With HSE06-D3//r2SCAN+rVV10, we obtain for TiCl₄ on Ge(100)(2×1) with a single OH and a single H on each dimer, the OH groups aligned on one side of the row (coverage 0.78 per nm², intact) (remark: not checked against measurements) an adsorption energy (negative if bound) of -1.28 eV. With r2SCAN+rVV10, we obtain for CHF₃ adsorbed on fluorinated monoclinic HfO₂(001) with 7.6 bridging F per nm² (coverage 0.95 per nm², intact) (remark: not checked against measurements; one of several forms of this termination; the surface is metastable, as it has a lower form) an adsorption energy (negative if bound) of -0.64 eV. With HSE06 ΔSCF on r2SCAN geometries, we obtain for the oxygen self-interstitial complexed with a tungsten-on-indium substitution in cubic In₂O₃ (charge +3, on the In site with 6 O at 2.13 to 2.23 Å, atom: W with 7 O at 1.87 to 2.06 Å, part of the defect) (remark: such values missed their lab check, which had only other elements) a core-level W 4f binding-energy shift (relative to W on In's site at charge +3) of 0.06 eV. Calculations on an O atom (bonded to 3 In and 1 Zn; 3.26 Å from the defect) at an O vacancy holding one H (charge +1; as H on metal; the missing O was bonded to 4 In; nearest metals In at 2.1 Å, In at 2.2 Å, In at 2.6 Å, In at 3.0 Å and In at 3.5 Å) in amorphous In-Zn-O with In:Zn = 2:1 with LAK on r2SCAN geometries (remark: such values missed their lab check; a learned potential made the glass; the sign means little, as η is near 1) yield a quadrupole coupling C_Q of ¹⁷O of 3.19 MHz. With LC-ωPBE-D3(BJ)/SMD//B3LYP-D4, we obtain for Si-H scission by F⁻(aq) (SiGe model cluster: Si(GeH₃)₂F-H) (3 further explicit waters, etchant at 1 mol/L, associative path) (remark: this method missed its lab check) a Gibbs energy of the reactant complex relative to the separated reactants (25 °C) of 32.4 kJ/mol, a Gibbs energy of the intermediate relative to the separated reactants (adduct, 25 °C) of 9.4 kJ/mol, a Gibbs energy of the second transition state relative to the separated reactants (Si-H breaks and H transfer, 25 °C) of 104.7 kJ/mol and a Gibbs energy of the product complex relative to the separated reactants (25 °C) of -63.6 kJ/mol. With RPBE on r2SCAN geometries, we obtain for a cobalt-on-phosphorus substitution in MoP (molybdenum phosphide) (P6̄m2) a magnetic moment of Co of 1.10 μB. With LAK + Landauer transport, we obtain for hcp Ru asymmetric 64° GB (8 9̄ 1 12)/(3 2 5̄ 1̄8) with interstitial O (site ranked 116 of 159 from the most stable by a learned potential, 0.8 solute atoms per nm²) (remark: the same calculation in r2SCAN missed its lab check on pure metals' clean boundaries) a specific resistance added to the clean boundary's of 0.070 fΩ m², a specific resistance of 0.769 fΩ m², a mean electron reflection probability (incident from the (8 -9 1 12) grain) of 56.2 %, a mean electron reflection probability (incident from the (3 2 -5 -18) grain) of 58.0 % and a Landauer conductance per area of 0.7428 ×10¹⁵ S/m². With HISS, we obtain for interstitial-type H defect near the boundary of non-crystalline HfO₂ on non-crystalline In₂O₃ (0.5 Å into the amorphous HfO2 from interface 2, bonded to 1 O at charge +1, bonded to 2 In at charge -1, Fermi level at the VBM of amorphous In2O3, against H2 molecules) (remark: one site in one model; its depth differs with its charge; not checked against measurements) a formation energy (charge +1) of -3.43 eV and a formation energy (charge -1) of 4.57 eV. With RPBE, we obtain for one adsorbed Cu atom on an Pt(111) substrate (remark: the same calculation in r2SCAN+rVV10 missed its lab check on metal adatoms) an adsorption energy from the free atom (negative if bound) of -2.788 eV. With HISS, we obtain for an O vacancy near the interface of Al2O3 on As-terminated In0.5Ga0.5As(001) (5.2 Å into the amorphous Al2O3 from interface 1, the upper As-terminated (001) face of In0.5Ga0.5As against Al2O3, total charge +1, reaction: H in the O vacancy → the vacancy + H on a nearby anion) (remark: one path at one site in one model; not checked against measurements) a forward barrier of 3.48 eV. Calculations on the gas-phase ion-pair formation e⁻ + AlH2(vinyl) → AlH2⁺ + C2H3⁻ + e⁻ with r2SCAN-D4//ωB97X-D3(BJ) (remark: not checked against measurements) yield a thermochemical threshold energy at 0 K of 10.41 eV. With PBEsol + Landauer transport, we obtain for the Σ33 (225)[1-10] symmetric tilt grain boundary in fcc Ir (remark: the same calculation in r2SCAN missed its lab check) a specific resistance of 0.578 fΩ m², a mean electron reflection probability of 54.1 % and a Landauer conductance per area of 0.9358 ×10¹⁵ S/m². Calculations on w-ZnO:Mg with Mg at 50% of cation sites ((0001) film at +1% biaxial strain, one quasi-random Zn24Mg24O48 cell) with r2SCAN+rVV10 (remark: not checked against measurements) yield a lattice constant a of 3.280 Å and a lattice constant c of 5.069 Å. With ωB97M-V//ωB97X-D3(BJ), we obtain for gaseous CdBr⁺ (cation of: cadmium monobromide) a ground-state spin multiplicity of 1. With RPBE//r2SCAN+rVV10, we obtain for the reaction Ga* + 3 F* + CH3COOH(g) → Ga vacancy + GaF2(CH3COO)(g) + HF(g) at a top Ga atom (originally bonded to 3 F and 2 O) on fluorinated β-Ga₂O₃(010) with 11.6×10¹⁴ F/cm² (1.37 nm² cell) (remark: r2SCAN+rVV10 missed its lab check on which materials etch; the surface is metastable, as it has a lower form) an overall reaction energy per atom removed of 1.85 eV. With r2SCAN+rVV10, we obtain for the band of the symmetric N-H stretch of hydrogen-bonded NH2 bonded to two Si (one mode per cell) at the reacting site after the step N-MoCl4* + NH3 → N-MoCl3(NH2)* + HCl (earlier: MoCl5 binds at N-H and loses Cl as HCl; one surface proton had also moved) on β-Si₃N₄(0001) surface terminated with 6.0 NH₂ and 6.0 NH per nm² (1.5 nm² cell) (remark: the product may have lower forms) a mean length of the stretching bonds of 1.046 Å, a Cartesian force constant between the bond's two atoms (along the bond) of 28.4 eV/Å² and a hydrogen-bond length from H to N of 1.79 Å. Calculations on hafnium-doped wurtzite Al₀.₇₅Sc₀.₂₅N (6.25% of the cation sites) with 2.08% compensating cation vacancies ((0001) film at 0% biaxial strain, one quasi-random Al32Sc12Hf3N48 cell) with DFT (LDA) (remark: not checked against measurements) yield a static permittivity perpendicular to c (at fixed strain) of 9.84 and a static permittivity along c (at fixed strain) of 15.78. Calculations on the reaction NH2* + H* → NH3(g) (recombinative desorption) at two neighbouring top atoms (Ga-NH2 and Ga-H) on otherwise H-covered In0.25Ga0.75N(0001) (H on three top atoms in four, 1.11 nm² cell) with r2SCAN+rVV10 (remark: one random arrangement of the alloy) yield a zero-point correction to the activation barrier of -0.06 eV and a zero-point correction to the reaction energy (to the separated products) of -0.01 eV. Calculations on acetylacetone (enol) adsorbed on Si(100)-(2×1), with one Cl on each dimer atom (coverage 0.85 per nm², intact) with r2SCAN+rVV10 yield a deformation energy of the surface of 0.00 eV, a deformation energy of the adsorbate of 0.01 eV, an interaction energy of the deformed adsorbate and surface of -0.39 eV and a nonlocal dispersion term of the adsorption energy of -0.25 eV. Calculations on interstitial-type H defect near the boundary of non-crystalline Al₂O₃ on non-crystalline SiO₂ (2.5 Å into the amorphous Al2O3 from interface 2, bonded to 1 O at charge +1, bonded to 2 Al at charge -1) with TASK (remark: one site in one model; its depth differs with its charge; the same calculation in HSE06 missed its lab check) yield a transition level above valence band of amorphous Al2O3 (+1/-1) of 2.81 eV. Calculations on one added water molecule (whole or as two hydroxyls) in amorphous In-Ga-Zn oxide (In:Ga:Zn = 2:1:2) (at a site beside a void where it rests at charge 0 as two hydroxyls, with O bonded to Zn at 1.90 Å, In at 2.18 Å, and O bonded to Zn at 2.06 Å, Zn at 2.16 Å, Zn at 2.22 Å, Fermi level at the conduction band minimum, against water vapour) with DFT-HSE06 (remark: a learned potential made the glass; not checked against measurements, and a related check on crystals missed; without dispersion; one site in one model; includes a lasting rearrangement of the glass) yield a formation energy (charge 0) of -0.49 eV. With DFT-HSE06, we obtain for the oxygen self-interstitial complexed with a tin-on-silicon substitution in alpha-quartz SiO₂ (P3₂21) (charge +1, spin 1/2, about C1 symmetry, nucleus: Si with 4 O at 1.61 to 1.62 Å, 3.67 Å from the atom with the most spin) a net spin on the atom (in its Voronoi cell) of 0.000 electrons. Calculations on the gas-phase reaction PH2(OSiMe3) → PH + SiMe3(OH) with ωB97M(2)//PBE0-D3(BJ) (remark: not checked against measurements; the products need a change of spin) yield an activation enthalpy at 298 K (one step) of 271.4 kJ/mol. With optB88-vdW//rev-vdW-DF2, we obtain for the elementary step SiH₃SiHSiH₃* + * → SiH₃SiH* + SiH₃* on Si-terminated NbSi₂(101̄2) (remark: the same calculation in rev-vdW-DF2 missed its lab check) an activation barrier from the adsorbed reactant of 0.15 eV.